DFT results

crystal, space group, system, theory, remark, result
Co, P6₃/mmc, "close-packed steps (A and B in turn) on the (0001) surface, stepped (01-16) surface, unreconstructed, one-layer-high steps alternating between two types, terraces 6.4 Å wide, Co coordinated 11-fold within 2.92 Å", PBEsol, -, outward displacement from the bulk position normal to the vicinal surface 0.04 angstrom; mean signed deviation of bond lengths from their bulk values -0.3 %; centre of gravity of the occupied d states referenced to the Fermi energy -2.16 eV; local magnetic moment 1.58 Bohr magnetons
"bare Si(100), with buckled dimers (p(2×2))", -, "one impact of a neutral 25 eV Xe atom, incident along the normal, on a line that passes 1.79 Å from Si at the top and 0.84 Å from Si 1.4 Å below the top, slab at 0 K", r2SCAN molecular dynamics, "not checked against measurements; a longer run might end differently; not converged with the k-mesh; one trajectory, not a mean", "number of the slab's bonds left broken between the atoms that remain, after relaxing 4; number of new bonds in the slab between the atoms that remain, after relaxing 5"
reaction Rh(acac)(cod)* → Rh(acac)* + cod* on Rh(211) precovered with 4.5 Si per nm², -, "1.78 nm² cell, acac: acetylacetonate, cod: 1,5-cyclooctadiene", r2SCAN+rVV10//rev-vdW-DF2, the same calculation in rev-vdW-DF2 missed its lab check on clean surfaces' barriers; the clean surface was searched harder than the layer; DFT didn't follow the whole path; the slab's lower magnetic state isn't used; it binds differently on the clean surface, "change in transition-state energy from the clean surface, with both energies relative to the gas 0.76 eV"
Ge₄Se₃S, P-1, "Be-for-Ge substitution, ordered alloy, Wyckoff 2i, site coordination 1 S + 2 Se, d_avg = 2.53 Å", DD-RSH-CAM, a lower state may be missing, single stable charge state of the dopant 0.00 e
phosphorus at the coincidence-site-lattice interface between copper (111) and tantalum-terminated rock-salt TaN(111), -, "A = 0.72 nm² per solute, coincidence lattice of 13:9 surface meshes, azimuthal rotation 13.9°, TaN strained by -2.3% and -2.3%", RPBE, "the same calculation in r2SCAN missed its lab check; an idealized interface, with no sites tried inside the TaN; the partner has distorted; the conductor would break within itself first", "Rice-Wang change in work of separation per solute atom, solute on the TaN fracture surface (negative if embrittling) -1.62 eV"
H at the Σ5 (310)[001] symmetric tilt grain boundary in fcc Au, -, one solute atom per 0.54 nm², r2SCAN, not checked against measurements, "E_seg^FS (interstitial site in bulk Au → most stable site on either fracture surface, negative = bound) -0.92 eV"
amorphous Al₂O₃ surface model (OH coverage = 7.2 nm⁻²), -, "band of the O-H stretch of hydrogen-bonded OH bonded to two Al (the lower in wavenumber of 2 such; one mode per cell), simulation cell of 1.1 nm²", PBEsol, "one small patch, and a learned potential made the glass", mean bond length ⟨r⟩ of the stretching bonds 1.004 angstrom
H loss from adsorbed SiH₂I₂ to give SiHI₂* and H* on the Ni/Si termination of NiSi(111) after preadsorption of 2.6 PF₃/nm², -, A = 1.16 nm², harmonic transition-state theory on RPBE//rev-vdW-DF2, "the barrier may be too high, as the path starts above the reactants' lowest state; the layer rearranges into a higher form than its reference, and a lower one may exist; any barrier to entering the layer is left out", "log10 of the reactive sticking coefficient at 300 °C, neglecting site blocking by the layer -17.7"
H-terminated Ge(100)-(2×1) with one H per dimer atom, -, "reaction Ge-H* + ZnEt2 → Ge-Et* + ZnHEt (ligand's swap with surface hydrogen), surface supercell of 1.28 nm²", r2SCAN+rVV10, not checked against measurements, "surface reaction barrier from the adsorbed reactant, E_act 1.34 eV; transition-state energy relative to the separated reactants 0.76 eV; backward barrier from the adsorbed products 1.47 eV; overall energy barrier including desorption (largest rise from any state to a later one) 1.34 eV"
"hydroxylated wurtzite ZnO(0001), with 5.6 bridging OH per nm²", -, "O atom (in C2H7O3Sn; bonded to C and Sn) of the adsorbed product of the step O-Sn(OMe)3* + H2O → O-Sn(OH)(OMe)2* + MeOH (earlier: Sn(OMe)4 monomer binds at O-H and loses OMe as MeOH), coverage 0.92 per nm²", HSE06 ΔSCF on r2SCAN+rVV10 geometries, not checked against measurements; the slab has an unscreened polarization field; the product may have lower forms, core-level O 1s binding-energy shift (relative to O bonded to C and Sn in gaseous Sn(OMe)4) -3.16 eV
CoSi, P213, "free-standing 0.76 nm thick (111) film, 12 atomic layers, unlike faces with the top one Co-terminated and cut 0.71 Å above the next Si layer, with 3 F atoms/nm² adsorbed in an ordered layer on the top face, 300 K, current along [10-1]", r2SCAN, "not checked against measurements; magnetic here, unlike the bulk, perhaps spuriously; functionals differ widely on its moments", ballistic Landauer conductance per unit width at μ − EF = -0.2 eV 1.35 G₀/nm; ballistic Landauer conductance per unit width at μ − EF = -0.1 eV 1.16 G₀/nm; ballistic Landauer conductance per unit width at μ − EF = +0.1 eV 2.26 G₀/nm; ballistic Landauer conductance per unit width at μ − EF = +0.2 eV 2.97 G₀/nm
TaC, Fm-3m, "free-standing 1.12 nm thick (100) film, 5-atomic-layer-thick film", RPBE on rescaled r2SCAN geometries, -, density of states at the Fermi level 0.328 states/(eV atom)
InF₃(01-12) surface, -, "ligand transfer F* + SiCl4 → Cl* + SiFCl3, which hands Cl to a top In atom (originally bonded to 6 F; already with 2 Cl in place of as many F), cell area 1.17 nm²", HSE06-D3(BJ)//r2SCAN+rVV10, not checked against measurements; other bonds change too, "ΔE (separated reactants → separated products) -0.18 eV; reaction energy to the adsorbed products, referenced to the separated reactants, excluding desorption -1.00 eV; desorption energy (E_des) of the gas-phase product 0.81 eV"
Ga₂O₃ in the amorphous phase, -, "O atom (bonded to 3 Ga; 3.61 Å from the defect) at an O vacancy holding one H (charge +1; as H on metal; the missing O was bonded to 3 Ga; nearest metals Ga at 1.9 Å, Ga at 2.2 Å, Ga at 2.6 Å, Ga at 2.7 Å and Ga at 2.9 Å)", r2SCAN, "not checked against measurements; a learned potential made the glass; without the cell's charged background, about 0.2 eV higher per unit of positive charge; with the core hole its sign may differ", initial-state chemical shift of the O 1s binding energy from its mean in the defect-free film 0.03 eV; change in the atom's initial-state O 1s binding energy on introducing the defect 0.06 eV
ZrSi₂, Cmcm, "Ga-for-Si substitution, most favorable crystallographically distinct site", optB86b-vdW on r2SCAN geometries, not checked against measurements, heat of solution of gallium (references: bulk Ga and bulk Si) -0.08 eV
wurtzite GaN, -, "Zn–vacancy complex (Zn_Ga–V_N), total magnetization (μB): 0 for q = +2, 1 for q = +1", HSE06, one charge is never the lowest (negative U); such values missed their lab check, emission bandwidth at 0 K for electron capture by a center of charge +2 0.41 eV
rocksalt MgO, -, "Mn-for-Mg substitution, total magnetization (μB): 3 for q = +2, 4 for q = +1", HSE06 + one-dimensional multiphonon theory, "the carrier changes its orbital on the way; other routes probably dominate; such values missed their lab check badly, and real capture can be far faster", "hole-capture cross section of the +1 charge state at 300 K, direct multiphonon process 1.5e-22 cm²; hole-capture cross section of the +1 charge state at 150 K, direct multiphonon process 2e-23 cm²; hole-capture cross section of the +1 charge state at 450 K, direct multiphonon process 3.4e-22 cm²; hole capture coefficient Cp at 300 K by direct multiphonon capture, initial charge state +1 1.1e-15 cm³/s; Ea(σp) near 300 K, q = +1 before capture 0.06 eV"
gaseous NiCl2(tmeda), -, name: dichloro(tetramethylethylenediamine)nickel, ωB97M-V without VV10//ωB97X-D3(BJ), -, permanent dipole moment 7.79 D
pristine (100) facet of ZrN, -, "recoil ejection of Zr from the surface, Zr atom 0.14 Å below the topmost atom, with 5 Zr-N bonds to the surface, recoil along the outward surface normal, 0.84 nm² cell, 0 K", RPBE on r2SCAN geometries, not checked against measurements; the free atom's calculated spin isn't the real one's, unrelaxed removal energy of neutral Zr (all atoms fixed) 9.18 eV
beta-Si3N4, P63/m, "Hf on Si's site next to O on N's site, charge 0, spin 1/2, on the N site with 3 Si at a mean 1.73 Å, about Cs symmetry, nucleus: Si with 4 N at 1.68 to 1.76 Å, 2.95 Å from the atom with the most spin, mean of 2 alike", r2SCAN on HSE06 geometries, this charge is never the stable one; the isotropic part lacks core polarization, A_iso(²⁹Si) -4.98 MHz; anisotropic part b of the silicon-29 hyperfine interaction (where A∥ = a + 2b) -3.70 MHz
zincblende InP, F-43m, "Si–vacancy complex (Si_In–V_P), charge +1, spin 1/2, about Cs symmetry, nucleus: P with 1 Si at 2.28 Å and 3 In at 2.61 to 2.62 Å, 2.28 Å from the atom with the most spin, mean of 3 alike", PBEsol on HSE06 geometries, -, spin density integrated over the atom's Voronoi cell 0.058 electrons
OsAl, Pm-3m, "Br trapped at a vacancy of Al, 8 Os and 6 Al around the bromine atom", r2SCAN, "rough, from a coarse k-mesh", relaxation volume 4.2 Å^3
CuAl₂, I4/mcm, "free-standing 1.12 nm thick (101) film, 18 atomic layers, Al termination top and bottom, bulk-truncated d12(Al–Cu) = 0.34 Å, ordered F adatoms (4.3 nm⁻²) on the top face only, 300 K, I ∥ [1-1-1], site-projected within atomic spheres", r2SCAN, -, relative contribution of atomic layer 18 from the top (aluminum) to the ballistic conductance 3.5 %
aqueous scission of the tin–oxygen bond in Sn(OH)-OSnOH (a molecular model for SnO) by HF in the presence of H₃O⁺, -, "1 M pre-complexed etchant, +3 explicit H2O, new metal-ligand bond forms first", ωB97M-V/SMD//B3LYP-D4, "this method missed its lab check; no saddle was found, so a constrained structure stands in for it; includes the metal's uptake of water; the metal may hold too few waters; forms with a further bridge, which can be much lower, were left out", Gibbs free energy change ΔG on going from the separated reactants to the second TS (Sn–O scission) at 25 °C -125.9 kJ/mol